First-principles data

When a Ga atom (bonded to 5 O; to 4 O without the defect; 2.64 Å from the defect) at interstitial H (charge -1; as a hydroxyl; nearest metals Ga at 2.4 Å, In at 2.6 Å, Ga at 2.6 Å, In at 3.0 Å and Zn at 3.1 Å) in amorphous In-Ga-Zn oxide (In:Ga:Zn = 2:3:1) is calculated with r2SCAN (remark: not checked against measurements; a learned potential made the glass; metals trap two of the electrons, and in HSE06 such forms are almost never as stable as charge +1; without the cell's charged background, about 0.2 eV higher per unit of positive charge; with the core hole its sign may differ), the initial-state ΔBE(Ga 1s) vs. the Ga mean in the defect-free film is -0.09 eV and the initial-state Ga 1s core-level binding energy shift relative to the same atom in the defect-free structure is 0.05 eV.
When the gas-phase dissociation SeEtCl → SeCl + C2H5 is calculated with CCSD(T)//ωB97X-D3(BJ) (remark: not checked against measurements), the bond cleavage energy at 0 K is 2.61 eV.
When a vacancy–H defect pair (v_Zr–H_i) in ordered Hf0.5Zr0.5O2 [Pc] (polar orthorhombic phase, Hf and Zr in alternate (001) planes, charge -1, atom: Zr with 6 O at 2.00 to 2.27 Å, 3.7 Å from the defect) is calculated with HSE06 ΔSCF on r²SCAN geometries (remark: such values missed their lab check, which had only other elements), the E_B(Zr 3d) − E_B(Zr 3d, perfect crystal) is -0.05 eV.
When gaseous AuCl(C2H4) (name: chloro(ethylene)gold) is calculated with ωB97M-V//ωB97X-D3(BJ), the C 2p character of the excess-electron orbital in the relaxed anion is 74 %, the Au 6s character of the excess-electron orbital in the relaxed anion is 16 % and the RMS radius of the excess-electron orbital in the relaxed anion is 2.0 Å.
We ran RPBE on the Mo-rich antiphase boundary on (0 0 1) with displacement vector 1/3[0 0 -1] in C11b MoSi2 (remark: not checked against measurements) and found that its antiphase domain boundary energy at the elemental silicon chemical potential is 2.008 J/m2.
We ran HSE06 on r²SCAN geometries on Co diffusion via vacancies in tungsten monocarbide (WC) [P-6m2] (on the W sublattice, in a pair with one W vacancy) (remark: not checked against measurements; a hybrid on so coarse a k-mesh is unreliable in a metal; activation energies built on it missed their lab check) and found that its activation energy for migration within the (001) plane is 3.36 eV.
We ran r2SCAN on interstitial H in VSi2 [P6222] and found that its defect relaxation volume (243-site supercell) is 2.8 Å³, its shortest defect–V distance is 1.76 Å and its Bader charge on the H point-defect atom is -0.69 e.
We ran PBEsol on r²SCAN+rVV10 geometries on the TiN/o-Hf0.5Zr0.5O2/TiN stack in short circuit ((001)-oriented Pca2_1 film, Ti-terminated (111) electrodes) (8 cation planes thick, ordered alloy, rock-salt TiN strained to fit the film, abrupt single-domain model, polarization counted from cubic fluorite, with 1/2 O removed for each outermost cation at its top interface, polarized toward the top interface) (remark: not checked against measurements; the film became distorted at an interface) and found that its out-of-plane electric field E_z inside the film (negative if antiparallel to P) is -1.0 MV/cm.
When the aqueous SiH3-Cl + H2O reaction (Si–Cl cleavage assisted by HF) (3 additional explicit water molecules, 1 M etchant, associative mechanism) is calculated with r²SCAN-D4/SMD//B3LYP-D4 (remark: this method missed its lab check; no saddle was found, so a constrained structure stands in for it), the Gibbs energy of activation Δ‡G for TS1 measured from the isolated reactants (formation of the Si-O bond, 25 °C) is 27.3 kJ/mol.
We ran rev-vdW-DF2 on CCHCHC adsorbed on Mo(110) and found that its minimum adsorbate–surface C–Mo distance is 2.02 Å, its longest C-C bond length in the adsorbate is 1.45 Å and its length of the C–H bond in the adsorbed state is 1.10 Å.
When a C–vacancy defect pair (C_O–v_O) in alpha-aluminum(III) oxide (charge +1, spin 1/2, about C1 symmetry, nucleus: Al with 5 O at 1.88 to 2.02 Å and 1 C at 1.99 Å, 1.99 Å from the atom with the most spin) is calculated with DD-PBE0 on HSE06 geometries, the aluminum-27 nuclear quadrupole coupling eQV_zz/h is -7.00 MHz and the Voronoi spin population of the atom is 0.032 electrons.
We ran RPBE//rev-vdW-DF2 on the elementary step BH2OC(CH3)(CHC(CH3)(O))(ads) → acac(ads) + BH2(ads) on the Ni(111) surface (acac: acetylacetonate) (remark: not checked against measurements) and found that its surface reaction energy ΔE, each adsorbate in its own cell is 0.18 eV.
When gaseous VMe3⁻ (quartet, anion of: trimethylvanadium) is calculated with ωB97X-D3(BJ), the energy of zero-point vibrations is 2.719 eV.
We ran r²SCAN+rVV10 on HBr/m-HfO2(-111) (clean surface) (coverage 0.76 per nm², reacted: split into Br (on Hf) and H (on O), 1 Br-H bond opened) (remark: not checked against measurements; other products may be lower) and found that its ΔE_ads, reactive, from the gas phase (exothermic < 0) is -2.30 eV.
When V_O with 2 added F near the a-HfO2/a-In3GaZn2O8 interface (at a depth of 0.5 Å in amorphous In3GaZn2O8 from interface 1) is calculated with HISS (remark: one site in one model; shallow levels aren't counted), the charge state stable throughout the band gap of amorphous In3GaZn2O8 is 0.00 e.
We ran ωB97M-V//ωB97X-D3(BJ) on the SnH2⁻ + Br dissociation channel of isolated SnH2Br⁻ (remark: not checked against measurements) and found that its E_diss at 0 K is 3.71 eV.
When the reaction Al-O + HF → Al-F + H-O of one molecule with one Al-O bond in amorphous phase of Al2SiO5 (single typical site: bond length 1.75 Å, Al under attack with 4 O neighbors, departing O with 3 Al neighbors and angles to the bond of 93° and 146°) is calculated with PBE0-D3(BJ) on r²SCAN+rVV10 geometries (remark: not checked against measurements; a learned potential made the glass; the search is unsure in glasses with a metal), the energy of the pre-reaction complex relative to the gas-phase molecule and the bare glass is -0.53 eV.
When the reaction [C6H6N]* + CoCp2 → C5H5* + [C6H6N]Co(C5H5) (CoCp2 = bis(cyclopentadienyl)cobalt) at a full inhibitor layer of aniline (bound by aniline → C6H6N* + ½ H2; 5.4 per nm²) on clean (111) surface of copper (lateral cell area 1.48 nm², under 10 Pa of gas) is calculated with transition-state theory on r²SCAN+rVV10 (remark: not checked against measurements; a surface atom is drawn up, over an unknown barrier; an inhibitor lifts off the surface, over an unknown barrier; from a constrained structure, not a true saddle; the final products' energy is unknown; with estimated vibrations), the log10 of net reaction events per site per second at 150 °C, disregarding competing reactions is -29.8, the log10 of net reaction events per site per second at 250 °C, disregarding competing reactions is -24.4 and the log10 of net reaction events per site per second at 350 °C, disregarding competing reactions is -20.6.
We ran a collision-limit estimate on ωB97M-V//PBE0-D3(BJ) on the gas-phase reaction SbMe2(NHMe) → SbMe2 + NHMe (remark: not checked against measurements) and found that its log10 of the upper-bound first-order rate constant (s⁻¹) in the high-pressure limit at 200 °C is -8.1, its log10 of the upper-bound first-order rate constant (s⁻¹) in the high-pressure limit at 300 °C is -3.4 and its log10 of the upper-bound first-order rate constant (s⁻¹) in the high-pressure limit at 400 °C is -0.2.
We ran r²SCAN-D4//ωB97X-D3(BJ) on dissociative ionization of gas-phase BHBr2 by electron impact to give BBr2⁺ + H + 2e⁻ (remark: not checked against measurements) and found that its thermodynamic threshold (T = 0 K) is 11.41 eV.
We ran r²SCAN+rVV10 on a single Mo adatom on monolayer h-BN (remark: this method missed its lab check on metal adatoms) and found that its atomic adsorption energy with respect to the isolated atom (negative means binding) is -0.247 eV.
We ran HSE06 on r²SCAN geometries on a Zn atom (bonded to 3 O and 1 H; to 4 O without the defect; 1.73 Å from the defect) at an O vacancy holding one H (charge +1; as H on metal; the missing O was bonded to 2 Ga and 1 Zn; nearest metals Ga at 1.7 Å, Zn at 1.8 Å, Ga at 2.8 Å, Zn at 3.4 Å and Ga at 3.7 Å) in low-density amorphous InGaZnO4 (5.24 g/cm³) (remark: such values missed their lab check; a learned potential made the glass; the structure isn't a minimum in HSE06; includes a lasting rearrangement of the glass) and found that its zinc-67 quadrupolar coupling C_Q is 29.4 MHz.
When AlBrCl adsorbate on Al3Ti(110), Al-terminated is calculated with rev-vdW-DF2 (remark: this method missed its lab check), the E_form using solid Al and HBr, HCl and H2 gases as references is -3.52 eV.
We ran HSE06 on Fe on In's site with added H near the interface of amorphous Al2O3 on bixbyite In2O3(001) (3.7 Å into the bixbyite In2O3 from interface 1) (remark: one site in one model; shallow levels aren't counted) and found that its stable charge state across the band gap of bixbyite In2O3 is 1 e.
When gaseous Si(CH2Ph)F3 (name: (benzyl)trifluorosilane) is calculated with r²SCAN-D4//ωB97X-D3(BJ) (remark: not checked against measurements), the ionisation energy (vertical) is 8.90 eV and the adiabatic ionization potential is 8.60 eV.
We ran LDA on r²SCAN geometries on the (0001) ESF in gallium monoarsenide (GaAs) [P63mc] (remark: not checked against measurements) and found that its fault energy per unit area is -82.7 mJ/m².
We ran harmonic transition-state theory on optB88-vdW//rev-vdW-DF2 on the reaction Sc(MeCp)3* → Sc(cyclo[C(CH2)CHCHCHCH])(MeCp)2* + H* on Al/Sc-terminated Al3Sc(111) (remark: the same calculation in rev-vdW-DF2 missed its lab check on barriers; a bond is so stretched that an adsorbate may be little more than its pieces) and found that its log10 of the reverse reaction rate per site in s⁻¹ at unit coverages and 300 °C is 1.4.
When an isolated pair of neutral P and La atoms (lowest electronic state found, positive if the La end is positive) is calculated with scalar-relativistic r²SCAN, the dipole at 0.6 Å internuclear separation is 1.13 D, the dipole at 0.7 Å internuclear separation is 3.27 D, the dipole at 0.8 Å internuclear separation is 4.62 D, the dipole at 0.9 Å internuclear separation is 4.92 D, the dipole at 1 Å internuclear separation is 3.18 D and the dipole at 1.1 Å internuclear separation is 2.98 D.
We ran B3LYP-D4/C-PCM with no outer waters on the aqueous [Ru(C2H4NO2)(H2O)4]²⁺ ion (octahedral, doublet, ligand bound by 1 O on N and 1 carbonyl O, protonated at amide N; ligand, in any protonation state: acetohydroxamate) and found that its bond length from Ru to the ligand's O on N is 1.930 Å, its bond length from Ru to the ligand's carbonyl O is 2.041 Å, its shortest ruthenium–water bond length is 2.058 Å and its Ru–H2O bond length (max) is 2.122 Å.
We ran HISS on amorphous gallium zinc oxide (1:5 Ga:Zn) with one O replaced by Cl (O site, d(O–Zn) = 1.82, 2.05, 2.12, 2.18 Å in the pristine structure) (remark: a learned potential made the glass; not checked against measurements; one site in one model) and found that its (1−/1+) charge transition level below the CBM is -0.01 eV.
We ran r²SCAN-D4/SMD//B3LYP-D4 on silicon–oxygen bond rupture in a cluster model of P2O5–SiO2 glass, Si(OH)3-OPO(OH)2, on reaction with the HF2⁻ anion in aqueous media (3 additional explicit water molecules, 1 M etchant, associative mechanism) (remark: this method missed its lab check) and found that its ΔG of the reactant complex vs. separated reactants (25 °C) is -44.0 kJ/mol, its free energy of TS1 with respect to the isolated reactants at 25 °C (Si–F formation with 2 H transfers) is -10.7 kJ/mol, its ΔG of the adduct intermediate with respect to the separate reactants at 25 °C is -44.6 kJ/mol, its ΔG of TS2 vs. separated reactants (Si–O cleavage, 25 °C) is -27.0 kJ/mol and its free energy of the product complex with respect to the isolated reactants at 25 °C is -53.4 kJ/mol.
We ran r²SCAN+rVV10 on an α-In2Se3-type Ga2Se3 monolayer (lowest form kept from a search in a 2×2 cell, on the polar form's lattice, space group P1) (remark: not checked against measurements; only roughly relaxed, and may have returned to the polar or another known form) and found that its energy measured from that of the polar configuration is 27.00 meV per 5-atom cell, its magnitude of the electrostatic potential step across it is 0.480 V and its thickness between the outermost atomic planes is 6.98 Å.